Computed values

DFT-PBEsol run on monoclinic BiMn2Na3O6 [C2/m], at a pressure of 15 GPa finished: magnetic moment = 0.00 μB/atom
rVV10 run on triclinic C16H10HgN4O2 [P-1] finished: electron effective mass = 1.04 m_e
DFT-HSE06 run on trigonal AlGa4BAs6 [P3m1], +2% equibiaxial strain in (11-20) finished: volume = 22.0 Å³/atom
DFT-HSE06 run on B2PN [Amm2] finished: theoretical smallest direct gap = 1.897 eV, median energy of the optical transitions = 4.826 eV
DFT-r2SCAN run on ε-Ni3N, +1% strain along [1-100], no Poisson relaxation finished: mean distance to the nearest neighbour = 1.867 Å, shortest distance from Ni to its first shell of neighbours = 1.866 Å, longest distance from Ni to its first shell of neighbours = 1.871 Å
DFT-r2SCAN run on ZnGa2S4 [Fd-3m] finished: electron effective mass = 0.41 m_e
DFT-PBEsol run on tetragonal AlInMgTe4 [I-4] finished: static dielectric constant = 11.2
DFT-r2SCAN run on CoPt6Mn5 [Cmmm] finished: magnetic moment = 1.99 μB/atom
DFT-HSE06 run on rhombohedral Ni3CoGeSi3 [R3], +3% equibiaxial strain in (0001) finished: volume = 11.6 Å³/atom
PET-OMat-S (machine-learned potential) run on trigonal PbFeTeO6 [P312] (remark: doubtful: it relaxed to a cell whose proportions differ from the given one's by over 8%) finished: shear modulus (Hill average) = 48.80 GPa, Young's modulus (Hill average) = 124.0 GPa, elastic constant C11 = 196.5 GPa, elastic constant C12 = 83.57 GPa, elastic constant C13 = 51.57 GPa, elastic constant C33 = 101.6 GPa
DFT-r2SCAN run on orthorhombic BSc3N4 [Imm2] finished: hole mass (harmonic mean over directions) = 0.763 m_e
DFT (LDA) run on trigonal ordered SnMgS0.5Se1.5 [P3m1], same cell size and shape as Pb2Mg2SSe3 finished: theoretical band gap = 0.75 eV